With r²SCAN+rVV10, we obtain for tetragonal BaCuTe2 in I-4m2 a Fermi-level density of states g(E_F) in the presence of SOC of 0.50 per eV per atom. With r2SCAN, we obtain for monoclinic Mg3Ti2TaN6 in C2/m a Fermi-level density of states g(E_F) in the presence of SOC of 0.21 per eV per atom and a binding energy per atom relative to free atoms (SOC included) of 5.71 eV atom⁻¹. With r2SCAN, we obtain for cubic TaCoRuZn in F-43m a Fermi-level density of states g(E_F) in the presence of SOC of 0.13 per eV per atom and a binding energy per atom relative to free atoms (SOC included) of 5.22 eV atom⁻¹. With r2SCAN, we obtain for monoclinic Ca2In7Sn2 in C2/m a Fermi-level density of states g(E_F) in the presence of SOC of 0.43 per eV per atom. With r²SCAN+rVV10, we obtain for CdI2-type titanium ditelluride a Fermi-level density of states g(E_F) in the presence of SOC of 0.44 per eV per atom. Calculations on orthorhombic Mg14AlBi in Amm2 with r2SCAN yield a Fermi-level density of states g(E_F) in the presence of SOC of 0.34 per eV per atom. With r2SCAN, we obtain for monoclinic La8Ru3Ir in Cm a Fermi-level density of states g(E_F) in the presence of SOC of 0.72 per eV per atom and a binding energy per atom relative to free atoms (SOC included) of 4.94 eV atom⁻¹. Calculations on Zr2WAl3 in R-3m with r2SCAN yield a Fermi-level density of states g(E_F) in the presence of SOC of 0.69 per eV per atom and a binding energy per atom relative to free atoms (SOC included) of 5.35 eV atom⁻¹. Calculations on tetragonal Zr2NbAu in P4/mmm with r2SCAN yield a Fermi-level density of states g(E_F) in the presence of SOC of 0.95 per eV per atom. Calculations on tetragonal MnPtCu2 in I-4m2 with r2SCAN yield a Fermi-level density of states g(E_F) in the presence of SOC of 0.24 per eV per atom and a binding energy per atom relative to free atoms (SOC included) of 4.37 eV atom⁻¹. With r2SCAN, we obtain for monoclinic Ni8Pt2Ge in C2/m a Fermi-level density of states g(E_F) in the presence of SOC of 1.02 per eV per atom. With r2SCAN, we obtain for Pd2PtAl2 in Cmc21 a Fermi-level density of states g(E_F) in the presence of SOC of 0.30 per eV per atom.